Computed values

HSE06 on r2SCAN+rVV10 geometries run on Hf0.5Zr0.5O2 in the tetragonal P42/nmc structure with La replacing 6.25% of the cations, charge-balanced by vacancies on 1.56% of the O sites, polar-phase (001) in-plane lattice, ε_∥ = -2%, this phase in its lowest-energy epitaxial orientation, single quasirandom Hf15Zr15La2O63 supercell (remark: not checked against measurements) finished: top of the occupied states relative to that of the polar orthorhombic Pca2_1 film, anion-aligned = -0.02 eV, CBM relative to the polar Pca21 film's CBM, anion-aligned = 0.31 eV
HSE06 on r2SCAN+rVV10 geometries run on Pca2₁ ZrO2 with 6.25% Ge on the cation sites, polar-phase (111) in-plane lattice, ε_∥ = +2%, this phase in its lowest-energy epitaxial orientation, single quasirandom Zr30Ge2O64 supercell (remark: not checked against measurements; the polar phase is strongly distorted; the best-oriented polar phase is strongly distorted) finished: top of the occupied states relative to that of the polar orthorhombic Pca2_1 film, anion-aligned = 0.00 eV, CBM relative to the polar Pca21 film's CBM, anion-aligned = 0.00 eV
HSE06 on r2SCAN+rVV10 geometries run on Al-doped antipolar orthorhombic Pbca ZrO2 with 6.25% Al on the cation sites and 1.56% charge-compensating O vacancies on the O sites, polar-phase (001) in-plane lattice, ε_∥ = -2%, this phase in its lowest-energy epitaxial orientation, single quasirandom Zr30Al2O63 supercell (remark: not checked against measurements) finished: top of the occupied states relative to that of the polar orthorhombic Pca2_1 film, anion-aligned = -0.10 eV, CBM relative to the polar Pca21 film's CBM, anion-aligned = -0.06 eV
HSE06 on r2SCAN+rVV10 geometries run on non-polar orthorhombic (Pbcn) Hf0.5Zr0.5O2 with Ce on 6.25% of the cation sites, clamped to the polar phase's (001) plane at -2% biaxial strain, in its own lowest orientation, one quasi-random Hf15Zr15Ce2O64 cell (remark: not checked against measurements) finished: top of the occupied states relative to that of the polar orthorhombic Pca2_1 film, anion-aligned = -0.30 eV, CBM relative to the polar Pca21 film's CBM, anion-aligned = -0.23 eV
HSE06 on r2SCAN+rVV10 geometries run on polar orthorhombic (Pca21) HfO2 with Ca on 3.12% of the cation sites and compensating vacancies on 1.56% of the O sites, polar-phase (111) in-plane lattice, ε_∥ = -1%, this phase in its lowest-energy epitaxial orientation, single quasirandom Hf31CaO63 supercell (remark: not checked against measurements) finished: top of the occupied states relative to that of the polar orthorhombic Pca2_1 film, anion-aligned = 0.00 eV, CBM relative to the polar Pca21 film's CBM, anion-aligned = 0.00 eV
HSE06 on r2SCAN+rVV10 geometries run on Pca2₁ HfO2 with 6.25% Ce on the cation sites, polar-phase (001) in-plane lattice, ε_∥ = -3%, this phase in its lowest-energy epitaxial orientation, single quasirandom Hf30Ce2O64 supercell (remark: not checked against measurements) finished: top of the occupied states relative to that of the polar orthorhombic Pca2_1 film, anion-aligned = -0.09 eV, CBM relative to the polar Pca21 film's CBM, anion-aligned = -0.14 eV
HSE06 on r2SCAN+rVV10 geometries run on polar orthorhombic (Pca21) ZrO2 with Sc on 6.25% of the cation sites and compensating vacancies on 1.56% of the O sites, polar-phase (001) in-plane lattice, ε_∥ = +2%, this phase in its lowest-energy epitaxial orientation, single quasirandom Zr30Sc2O63 supercell (remark: not checked against measurements) finished: top of the occupied states relative to that of the polar orthorhombic Pca2_1 film, anion-aligned = -0.01 eV, CBM relative to the polar Pca21 film's CBM, anion-aligned = 0.04 eV
HSE06 on r2SCAN+rVV10 geometries run on tetragonal (P42/nmc) ZrO2 with Sr on 3.12% of the cation sites and compensating vacancies on 1.56% of the O sites, clamped to the polar phase's (111) plane at +2% biaxial strain, in its own lowest orientation, one quasi-random Zr31SrO63 cell (remark: not checked against measurements; the tetragonal cell is distorted, and is tetragonal only on average) finished: top of the occupied states relative to that of the polar orthorhombic Pca2_1 film, anion-aligned = 0.07 eV, CBM relative to the polar Pca21 film's CBM, anion-aligned = 0.24 eV
HSE06 on r2SCAN+rVV10 geometries run on vacancy-compensated Ba-doped ZrO2 (monoclinic, P21/c) with 3.12% Ba on cation sites and 1.56% vacancies on O sites, polar-phase (001) in-plane lattice, ε_∥ = +3%, this phase in its lowest-energy epitaxial orientation, single quasirandom Zr31BaO63 supercell (remark: not checked against measurements) finished: top of the occupied states relative to that of the polar orthorhombic Pca2_1 film, anion-aligned = -0.02 eV, CBM relative to the polar Pca21 film's CBM, anion-aligned = 0.14 eV
HSE06 on r2SCAN+rVV10 geometries run on Ti-doped tetragonal ZrO2 (P42/nmc) with 6.25% of the cation sites substituted, polar-phase (111) in-plane lattice, ε_∥ = +3%, this phase in its lowest-energy epitaxial orientation, single quasirandom Zr30Ti2O64 supercell (remark: not checked against measurements; the polar phase is strongly distorted; the tetragonal cell is distorted, and is tetragonal only on average) finished: top of the occupied states relative to that of the polar orthorhombic Pca2_1 film, anion-aligned = -0.07 eV, CBM relative to the polar Pca21 film's CBM, anion-aligned = 0.30 eV
HSE06 on r2SCAN+rVV10 geometries run on Pca2₁ Hf0.5Zr0.5O2 with 6.25% Ge on the cation sites, polar-phase (001) in-plane lattice, ε_∥ = 0%, this phase in its lowest-energy epitaxial orientation, single quasirandom Hf15Zr15Ge2O64 supercell (remark: not checked against measurements) finished: top of the occupied states relative to that of the polar orthorhombic Pca2_1 film, anion-aligned = 0.00 eV, CBM relative to the polar Pca21 film's CBM, anion-aligned = 0.00 eV
HSE06 on r2SCAN+rVV10 geometries run on cerium-doped ZrO2, monoclinic P21/c polymorph, 6.25% cation-site doping, polar-phase (001) in-plane lattice, ε_∥ = -1%, this phase in its lowest-energy epitaxial orientation, single quasirandom Zr30Ce2O64 supercell (remark: not checked against measurements) finished: top of the occupied states relative to that of the polar orthorhombic Pca2_1 film, anion-aligned = -0.11 eV, CBM relative to the polar Pca21 film's CBM, anion-aligned = 0.10 eV
HSE06 on r2SCAN+rVV10 geometries run on Sc-doped antipolar orthorhombic Pbca Hf0.5Zr0.5O2 with 6.25% Sc on the cation sites and 1.56% charge-compensating O vacancies on the O sites, polar-phase (001) in-plane lattice, ε_∥ = +2%, this phase in its lowest-energy epitaxial orientation, single quasirandom Hf15Zr15Sc2O63 supercell (remark: not checked against measurements) finished: top of the occupied states relative to that of the polar orthorhombic Pca2_1 film, anion-aligned = -0.09 eV, CBM relative to the polar Pca21 film's CBM, anion-aligned = 0.07 eV